Compound & Space group & Theory & Remark & net magnetization [μB per atom] \\
\hline
tetragonal NaCdAs & No. 129 & DFT-r2SCAN & - & 0.0 \\
cubic Ca2FeH6 & No. 225 & DFT-r2SCAN & - & 0.0 \\
orthorhombic LuInO3 & No. 73 & r2SCANh & - & 0.0 \\
monoclinic PdP2 & No. 15 & DFT-HSE06 & - & 0.0 \\
triclinic NaRaP3O9·3H2O & No. 2 & r2SCAN0 & - & 0.0 \\
tetragonal K4OBr2 & No. 139 & r2SCAN+rVV10 & - & 0.0 \\
ZrSnTe & P4/nmm & DFT-r2SCAN & - & 0.0 \\
NiPdSn2 & P-3m1 & DFT-r2SCAN & - & 0.0 \\
tetragonal Ba2NiH5 & No. 107 & DFT-r2SCAN & - & 0.0 \\
trigonal Ba3FeNb2O9 & No. 164 & DFT-r2SCAN & the magnetic order is undecided & 0.3 \\
tetragonal IrAu8 & No. 139 & DFT-r2SCAN & - & 0.0 \\
Mn2FeGa3 & C2/m & DFT-r2SCAN & - & 0.0 \\
tetragonal SeI2 & No. 136 & optB86b-vdW & - & 0.0 \\
K4BeAs2 & R-3m & r2SCAN+rVV10 & - & 0.0 \\
orthorhombic Y6SbP4 & No. 63 & DFT-r2SCAN & the magnetic order is undecided & 0.1 \\
Lu2BeSi & P21/m & DFT-r2SCAN & - & 0.1 \\
hexagonal YPd2Al & No. 194 & DFT-r2SCAN & - & 0.0 \\
Ni2PbGe & Pbcm & DFT-r2SCAN & - & 0.0 \\
monoclinic Mn2Ti3O8 & No. 12 & DFT-HSE06 & - & 0.0 \\
monoclinic Li2V6O13 & No. 12 & DFT-r2SCAN & - & 0.3 \\
tetragonal PrTiGe & No. 129 & DFT-r2SCAN & 4f moments left out; the magnetic order is undecided & 0.0 \\
triclinic Fe21O23 & No. 1 & r2SCAN+U & - & 0.0 \\
rhombohedral Fe2Co2Ge & No. 166 & DFT-r2SCAN & - & 1.6 \\
cubic MgMo2O4 & No. 227 & DFT-HSE06 & - & 0.0 \\
B1 ScAs & - & r2SCAN+rVV10 & - & 0.0 \\
calcite-type MgCO3 & - & DFT-r2SCAN & - & 0.0 \\
YPd3S4 & Pm-3n & DFT-r2SCAN & - & 0.0 \\
Mn2FeAl3 & P4/mmm & DFT-r2SCAN & the magnetic order is undecided & 0.5 \\
tetragonal Pd4Au4Cd & No. 139 & DFT-r2SCAN & - & 0.0 \\
Ga3BN4 & Cm & DFT-r2SCAN & - & 0.0 \\
TiVP & Pnma & r2SCAN+rVV10 & - & 0.0 \\
orthorhombic Th2BeB10 & No. 55 & DFT-r2SCAN & - & 0.0 \\